First-principles data

compound, symmetry, theory, result, lab value
α-GaF3, -, r²SCAN, average linear CTE at 100 K 8.5 10⁻⁶/K; average linear CTE at 200 K 16.1 10⁻⁶/K; average linear CTE at 300 K 19.1 10⁻⁶/K; average linear CTE at 400 K 20.0 10⁻⁶/K; average linear CTE at 500 K 21.0 10⁻⁶/K; average linear CTE at 700 K 22.0 10⁻⁶/K, -
Ti2GaC MAX phase, -, r²SCAN, average linear CTE at 1000 K 8.9 10⁻⁶/K; average linear CTE at 1300 K 9.0 10⁻⁶/K, -
NaCl-type YSb, -, r²SCAN+rVV10, average linear CTE at 1000 K 9.9 10⁻⁶/K; average linear CTE at 1300 K 9.9 10⁻⁶/K, -
orthorhombic ordered In0.5Al0.5N, Pna21, r²SCAN, average linear CTE at 1000 K 5.8 10⁻⁶/K; average linear CTE at 1300 K 5.9 10⁻⁶/K, -
orthorhombic neodymium iridium boride NdIr2B2, Fddd, r²SCAN, average linear CTE at 1000 K 7.0 10⁻⁶/K; average linear CTE at 1300 K 7.1 10⁻⁶/K, -
Zr5NiSb3, P63/mcm, r²SCAN, average linear CTE at 1000 K 10.6 10⁻⁶/K, -
Zn2SeS, P-4m2, r²SCAN, average linear CTE at 1000 K 8.5 10⁻⁶/K; average linear CTE at 1300 K 8.6 10⁻⁶/K, -
Ti3VN4, Pm-3m, r²SCAN, average linear CTE at 100 K 2.4 10⁻⁶/K; average linear CTE at 200 K 5.3 10⁻⁶/K; average linear CTE at 300 K 7.0 10⁻⁶/K; average linear CTE at 400 K 7.8 10⁻⁶/K; average linear CTE at 500 K 8.3 10⁻⁶/K; average linear CTE at 700 K 8.8 10⁻⁶/K, -
inverse perovskite Ti3InN, -, r²SCAN, average linear CTE at 100 K 2.1 10⁻⁶/K; average linear CTE at 200 K 4.3 10⁻⁶/K; average linear CTE at 300 K 5.3 10⁻⁶/K; average linear CTE at 400 K 5.7 10⁻⁶/K; average linear CTE at 500 K 5.9 10⁻⁶/K; average linear CTE at 700 K 5.9 10⁻⁶/K, -
tetragonal hafnium telluride Hf5Te4, I4/m, r²SCAN, average linear CTE at 1000 K 11.5 10⁻⁶/K; average linear CTE at 1300 K 11.6 10⁻⁶/K, -
r-BS, R-3m, r²SCAN+rVV10, average linear CTE at 100 K 2.6 10⁻⁶/K; average linear CTE at 200 K 4.6 10⁻⁶/K; average linear CTE at 300 K 6.1 10⁻⁶/K; average linear CTE at 400 K 6.9 10⁻⁶/K; average linear CTE at 500 K 7.4 10⁻⁶/K; average linear CTE at 700 K 8.0 10⁻⁶/K, -
tetragonal hafnium nickel phosphide HfNi4P2, P42/mnm, r²SCAN, average linear CTE at 1000 K 12.0 10⁻⁶/K; average linear CTE at 1300 K 12.2 10⁻⁶/K, -
Lu3Al5O12, Ia-3d, r²SCAN, average linear CTE at 100 K 2.6 10⁻⁶/K; average linear CTE at 200 K 5.2 10⁻⁶/K; average linear CTE at 300 K 6.7 10⁻⁶/K; average linear CTE at 400 K 7.5 10⁻⁶/K; average linear CTE at 500 K 8.0 10⁻⁶/K; average linear CTE at 700 K 8.5 10⁻⁶/K, "linear thermal expansion coefficient 9.3 10⁻⁶/K (garnet, single crystal)"
CrB-type TaB, -, r²SCAN, average linear CTE at 100 K 2.1 10⁻⁶/K; average linear CTE at 200 K 3.8 10⁻⁶/K; average linear CTE at 300 K 4.9 10⁻⁶/K; average linear CTE at 400 K 5.5 10⁻⁶/K; average linear CTE at 500 K 5.8 10⁻⁶/K; average linear CTE at 700 K 6.2 10⁻⁶/K, -
orthorhombic TaW3 intermetallic, Immm, r²SCAN, average linear CTE at 100 K 3.0 10⁻⁶/K; average linear CTE at 200 K 4.2 10⁻⁶/K; average linear CTE at 300 K 4.5 10⁻⁶/K; average linear CTE at 400 K 4.6 10⁻⁶/K; average linear CTE at 500 K 4.6 10⁻⁶/K; average linear CTE at 700 K 4.7 10⁻⁶/K, -
ThCr2Si2-type BaRh2As2, I4/mmm, r²SCAN, average linear CTE at 100 K 10.3 10⁻⁶/K; average linear CTE at 200 K 12.9 10⁻⁶/K; average linear CTE at 300 K 13.6 10⁻⁶/K; average linear CTE at 400 K 13.9 10⁻⁶/K; average linear CTE at 500 K 14.2 10⁻⁶/K; average linear CTE at 700 K 14.5 10⁻⁶/K, -